Crystal, Case, Theory, Remark, Arrhenius activation energy of the reaction from the adsorbed state at 250 °C [eV], log10 of the first-order pre-exponential factor for reaction of the adsorbed species in s⁻¹ at 250 °C, Base-10 logarithm of the unimolecular rate constant from the adsorbed state in s⁻¹ at 250 °C, "log10 kr (reverse reaction, kr in s⁻¹) at 250 °C", Activation energy from the local Arrhenius slope for gaseous product desorption at 250 °C [eV], log10(A_des / s⁻¹) for the gaseous product at 250 °C
"amorphous Si3N4 with 4.3 NH2 and 4.3 NH per nm², carrying the product of Mo(CO)6 → Mo(CO)5* + CO", "reaction Mo(CO)5* + H2 → Mo(CO)5(H2) (which leaves the surface), 1.16 nm² cell, gas at 10 Pa", transition-state theory on r2SCAN+rVV10, not checked against measurements; its edge-sharing tetrahedra may be unusually reactive; one patch of a glass that a learned potential made; the slab has a lower form, 0.98, 11.7, 2.2, 9.4, 0.55, 18.3